Computed values

We ran r²SCAN on RbLuCuS3 in Cmcm and found that its electrons per atom (filled shells, Rb 4p) is 6.0, its band centre from the Fermi level (filled shells, Rb 4p) is -10.47 eV, its electrons per atom (filled shells, Lu 5d) is 2.0, its electrons per atom (filled shells, Lu 4f) is 14, its band centre from the Fermi level (filled shells, Lu 4f) is -3.88 eV and its electrons per atom (filled shells, Cu 3d) is 9.5.
We ran r²SCAN on ZrMnSi in Pnma and found that its electrons per atom (filled shells, Zr 4d) is 3.2, its band centre from the Fermi level (filled shells, Zr 4d) is -2.19 eV, its electrons per atom (filled shells, Mn 3d) is 5.7, its band centre from the Fermi level (filled shells, Mn 3d) is -2.85 eV, its electrons per atom (filled shells, Si 3p) is 3.3 and its band centre from the Fermi level (filled shells, Si 3p) is -3.21 eV.
When Ni14RhPt in Amm2 is calculated with r²SCAN, the electrons per atom (filled shells, Ni 3d) is 8.8, the band centre from the Fermi level (filled shells, Ni 3d) is -2.28 eV, the electrons per atom (filled shells, Rh 4d) is 8.4, the band centre from the Fermi level (filled shells, Rh 4d) is -3.18 eV, the electrons per atom (filled shells, Pt 5d) is 9.0 and the band centre from the Fermi level (filled shells, Pt 5d) is -4.34 eV.
When Ti5GaAs2 in I4/mcm is calculated with r²SCAN, the electrons per atom (filled shells, As 4s) is 1.5, the band centre from the Fermi level (filled shells, As 4s) is -12.07 eV, the electrons per atom (filled shells, As 4p) is 3.9 and the band centre from the Fermi level (filled shells, As 4p) is -4.22 eV.
When Ca2Pd6Zn9 in P6/mmm is calculated with r²SCAN, the electrons per atom (filled shells, Pd 4d) is 9.6, the band centre from the Fermi level (filled shells, Pd 4d) is -3.18 eV, the electrons per atom (filled shells, Zn 3d) is 10 and the band centre from the Fermi level (filled shells, Zn 3d) is -7.54 eV.
We ran r²SCAN on Sc2InIrO8 in Cmmm and found that its electrons per atom (filled shells, Ir 5d) is 5.8, its band centre from the Fermi level (filled shells, Ir 5d) is -5.71 eV, its electrons per atom (filled shells, O 2p) is 4.8 and its band centre from the Fermi level (filled shells, O 2p) is -2.83 eV.
We ran r2SCAN+U+rVV10 on TiH2I3 in P63/mmc and found that its electrons per atom (filled shells, Ti 3d) is 2.6, its band centre from the valence band top (filled shells, Ti 3d) is -1.90 eV, its electrons per atom (filled shells, H 1s) is 1.0, its band centre from the valence band top (filled shells, H 1s) is -4.95 eV, its electrons per atom (filled shells, I 5p) is 5.3 and its band centre from the valence band top (filled shells, I 5p) is -2.07 eV.
When La3SiN in P4/mbm is calculated with r2SCAN+rVV10, the electrons per atom (filled shells, N 2p) is 3.9 and the band centre from the Fermi level (filled shells, N 2p) is -3.18 eV.
We ran r²SCAN on PbTiO3 in R-3 and found that its electrons per atom (filled shells, Pb 6s) is 1.7, its band centre from the valence band top (filled shells, Pb 6s) is -6.07 eV, its electrons per atom (filled shells, Pb 6p) is 1.0, its band centre from the valence band top (filled shells, Pb 6p) is -3.04 eV, its electrons per atom (filled shells, Ti 3d) is 1.9 and its band centre from the valence band top (filled shells, Ti 3d) is -3.70 eV.
When Hf4C2BiAs in P-6m2 is calculated with r²SCAN, the electrons per atom (filled shells, Hf 5d) is 3.0, the electrons per atom (filled shells, C 2p) is 3.4, the band centre from the Fermi level (filled shells, C 2p) is -3.66 eV, the electrons per atom (filled shells, Bi 6s) is 1.7, the band centre from the Fermi level (filled shells, Bi 6s) is -11.81 eV and the electrons per atom (filled shells, Bi 6p) is 3.4.
We ran r2SCAN+rVV10 on In3Sn3Se8 in R-3m and found that its electrons per atom (filled shells, In 5s) is 1.0, its band centre from the Fermi level (filled shells, In 5s) is -6.66 eV, its electrons per atom (filled shells, In 5p) is 1.6, its electrons per atom (filled shells, Sn 5s) is 1.8, its band centre from the Fermi level (filled shells, Sn 5s) is -5.94 eV and its electrons per atom (filled shells, Sn 5p) is 1.8.
When Fe6BP in C2 is calculated with r²SCAN, the electrons per atom (filled shells, Fe 3d) is 6.8, the band centre from the Fermi level (filled shells, Fe 3d) is -2.82 eV, the electrons per atom (filled shells, B 2p) is 2.9, the band centre from the Fermi level (filled shells, B 2p) is -4.36 eV, the electrons per atom (filled shells, P 3p) is 3.9 and the band centre from the Fermi level (filled shells, P 3p) is -5.87 eV.
We ran r²SCAN on CaNi2Al5 in Immm and found that its electrons per atom (filled shells, Ni 3d) is 9.0, its band centre from the Fermi level (filled shells, Ni 3d) is -2.29 eV, its electrons per atom (filled shells, Al 3p) is 2.4 and its band centre from the Fermi level (filled shells, Al 3p) is -3.37 eV.
We ran r2SCAN+U+rVV10 on CsNaCoBr4 in P21/m and found that its electrons per atom (filled shells, Cs 5p) is 6.0, its band centre from the valence band top (filled shells, Cs 5p) is -6.81 eV, its electrons per atom (filled shells, Co 3d) is 7.3, its band centre from the valence band top (filled shells, Co 3d) is -3.02 eV, its electrons per atom (filled shells, Br 4p) is 5.6 and its band centre from the valence band top (filled shells, Br 4p) is -1.34 eV.
We ran r²SCAN on HfZrSb in Pnma and found that its electrons per atom (filled shells, Sb 5p) is 3.6 and its band centre from the Fermi level (filled shells, Sb 5p) is -3.77 eV.
When Mg4AgGa5 in P4/mmm is calculated with r²SCAN, the electrons per atom (filled shells, Ag 4d) is 9.7, the band centre from the Fermi level (filled shells, Ag 4d) is -5.33 eV, the electrons per atom (filled shells, Ga 4s) is 1.4, the band centre from the Fermi level (filled shells, Ga 4s) is -6.07 eV, the electrons per atom (filled shells, Ga 4p) is 2.7 and the band centre from the Fermi level (filled shells, Ga 4p) is -3.25 eV.
We ran r2SCAN+rVV10 on C6H8Cu2I2N2 in P-1 and found that its electrons per atom (filled shells, C 2p) is 2.6, its band centre from the valence band top (filled shells, C 2p) is -6.44 eV, its electrons per atom (filled shells, I 5p) is 5.5 and its band centre from the valence band top (filled shells, I 5p) is -3.03 eV.
We ran r²SCAN on La2FeRuSi2 in P-4m2 and found that its electrons per atom (filled shells, La 5d) is 2.3, its band centre from the Fermi level (filled shells, La 5d) is -2.01 eV, its electrons per atom (filled shells, La 4f) is 0.2, its band centre from the Fermi level (filled shells, La 4f) is -1.70 eV, its electrons per atom (filled shells, Fe 3d) is 7.0 and its band centre from the Fermi level (filled shells, Fe 3d) is -1.59 eV.
We ran r²SCAN on Ba2Pt3RuO12 in R-3m and found that its electrons per atom (filled shells, Ba 5p) is 5.9, its band centre from the Fermi level (filled shells, Ba 5p) is -12.16 eV, its electrons per atom (filled shells, Pt 5d) is 7.3, its band centre from the Fermi level (filled shells, Pt 5d) is -4.49 eV, its electrons per atom (filled shells, Ru 4d) is 5.4 and its band centre from the Fermi level (filled shells, Ru 4d) is -5.11 eV.
When C8H15F6N2P in P21/m is calculated with r2SCAN+rVV10, the electrons per atom (filled shells, N 2p) is 3.1, the band centre from the valence band top (filled shells, N 2p) is -5.33 eV, the electrons per atom (filled shells, F 2p) is 5.6 and the band centre from the valence band top (filled shells, F 2p) is -4.13 eV.
We ran r2SCAN+rVV10 on C16H8F3NS3 in P-1 and found that its electrons per atom (filled shells, C 2p) is 2.6, its band centre from the valence band top (filled shells, C 2p) is -5.51 eV, its electrons per atom (filled shells, H 1s) is 0.7, its band centre from the valence band top (filled shells, H 1s) is -6.34 eV, its electrons per atom (filled shells, N 2p) is 3.5 and its band centre from the valence band top (filled shells, N 2p) is -4.17 eV.
When BaRh in Pnma is calculated with r²SCAN, the electrons per atom (filled shells, Ba 5p) is 6.0, the band centre from the Fermi level (filled shells, Ba 5p) is -13.91 eV, the electrons per atom (filled shells, Rh 4d) is 8.6 and the band centre from the Fermi level (filled shells, Rh 4d) is -2.19 eV.
When Ag6NbCl12 in R-3 is calculated with r2SCAN+rVV10, the electrons per atom (filled shells, Ag 4d) is 9.8, the band centre from the Fermi level (filled shells, Ag 4d) is -2.20 eV, the electrons per atom (filled shells, Nb 4d) is 3.5, the electrons per atom (filled shells, Cl 3p) is 5.4 and the band centre from the Fermi level (filled shells, Cl 3p) is -3.04 eV.
We ran r²SCAN on Hf2ZnIn in P4/mmm and found that its electrons per atom (filled shells, Hf 5d) is 3.3, its band centre from the Fermi level (filled shells, Hf 5d) is -1.77 eV, its electrons per atom (filled shells, Zn 3d) is 9.9, its band centre from the Fermi level (filled shells, Zn 3d) is -7.24 eV, its electrons per atom (filled shells, In 5s) is 1.1 and its band centre from the Fermi level (filled shells, In 5s) is -6.46 eV.
When HfNiPdZn in I-4m2 is calculated with r²SCAN, the electrons per atom (filled shells, Zn 3d) is 9.9 and the band centre from the Fermi level (filled shells, Zn 3d) is -7.76 eV.
When AgHgF4 in I4/mcm is calculated with r²SCAN, the electrons per atom (filled shells, Ag 4d) is 9.3, the band centre from the valence band top (filled shells, Ag 4d) is -2.28 eV, the electrons per atom (filled shells, Hg 5d) is 9.9, the band centre from the valence band top (filled shells, Hg 5d) is -4.15 eV, the electrons per atom (filled shells, F 2p) is 5.7 and the band centre from the valence band top (filled shells, F 2p) is -3.16 eV.
When Ru2SnSi in P4/mmm is calculated with r²SCAN, the electrons per atom (filled shells, Si 3p) is 2.5 and the band centre from the Fermi level (filled shells, Si 3p) is -4.89 eV.
We ran r²SCAN on Rh8Zn5B4 in Cmmm and found that its electrons per atom (filled shells, Rh 4d) is 8.4, its band centre from the Fermi level (filled shells, Rh 4d) is -3.11 eV, its electrons per atom (filled shells, Zn 3d) is 10, its band centre from the Fermi level (filled shells, Zn 3d) is -7.40 eV, its electrons per atom (filled shells, B 2p) is 2.4 and its band centre from the Fermi level (filled shells, B 2p) is -4.82 eV.
We ran r²SCAN on Cr3MnNi12 in P4/mmm and found that its electrons per atom (filled shells, Cr 3d) is 5.1, its band centre from the Fermi level (filled shells, Cr 3d) is -2.24 eV, its electrons per atom (filled shells, Mn 3d) is 5.7, its band centre from the Fermi level (filled shells, Mn 3d) is -2.63 eV, its electrons per atom (filled shells, Ni 3d) is 8.8 and its band centre from the Fermi level (filled shells, Ni 3d) is -2.17 eV.
We ran r2SCAN+rVV10 on SrSbS2F in P-1 and found that its electrons per atom (filled shells, Sb 5s) is 1.8, its band centre from the valence band top (filled shells, Sb 5s) is -8.03 eV, its electrons per atom (filled shells, Sb 5p) is 2.3, its band centre from the valence band top (filled shells, Sb 5p) is -3.07 eV, its electrons per atom (filled shells, S 3p) is 4.8 and its band centre from the valence band top (filled shells, S 3p) is -1.77 eV.
When BaMgPd2In4 in Amm2 is calculated with r²SCAN, the electrons per atom (filled shells, In 5p) is 2.3 and the band centre from the Fermi level (filled shells, In 5p) is -2.74 eV.
When Ca5Cu2Au in I4/mcm is calculated with r²SCAN, the electrons per atom (filled shells, Cu 3d) is 9.9, the band centre from the Fermi level (filled shells, Cu 3d) is -3.07 eV, the electrons per atom (filled shells, Au 5d) is 9.9 and the band centre from the Fermi level (filled shells, Au 5d) is -4.61 eV.